Simulation summary

* Fe4Ba5S11 (Pmn21): r2SCAN+rVV10 elastic constant (C44) 22.4 GPa, elastic constant (C55) 17.7 GPa, elastic constant (C66) 10.1 GPa